Simulation summary

According to LAK on r²SCAN geometries, an O atom (bonded to 1 In, 1 Ga and 1 Zn; 3.30 Å from the defect) at an O vacancy holding two H (charge +2; as one H on metal and a hydroxyl; the missing O was bonded to 2 In and 1 Ga; nearest metals Ga at 1.8 Å, In at 2.1 Å, In at 3.0 Å, Ga at 3.7 Å and Ga at 3.7 Å) in amorphous InGaZnO4 (remark: such values missed their lab check; a learned potential made the glass) has a ¹⁷O quadrupolar coupling constant C_Q of 4.50 MHz.